First-principles data

| formula | symmetry | system | functional | remark | result |
|---|---|---|---|---|---|
| tetragonal potassium niobate | - | under biaxial strain of +2% in the (110) plane | r2SCAN | - | energy relative to the unstrained cell 7.017 meV/atom; mean in-plane stress, positive in tension 4.463 GPa |
| C2H6IBi | Pbca | - | optB88-vdW | - | calculated band gap 2.62 eV |
| RuCu3Al | I4mm | - | AM05 | doubtful: it includes the strain energy of another functional's geometry | formation energy 0.06 eV per atom |
| LaRhSiP | P4/nmm | - | HSE06 | - | calculated band gap 0.00 eV |
| B5PAs3Sb | R3m | (10-10) plane strained biaxially by +3%, remaining dimensions unchanged | HSE06 | - | calculated band gap 0.87 eV |
| Sr3Zn | P4/mmm | under biaxial strain of +2% in the (001) plane | r2SCAN | - | lattice constant a 4.082 Å; lattice constant c 10.25 Å; density 3.191 g/cm³; mean distance to the nearest neighbour 3.584 Å; shortest distance from Zn to its first shell of neighbours 3.417 Å; longest distance from Zn to its first shell of neighbours 3.417 Å |
| titanium disulfide | - | two-dimensional crystal, biaxial strain ε∥ = +3% | PBEsol | without LO-TO splitting | highest zone-center phonon 360 cm⁻¹ |
| Y2Au4In3 | P-3m1 | - | AM05 | - | density of states within about 0.2 eV of the Fermi level 0.361 states/eV per atom |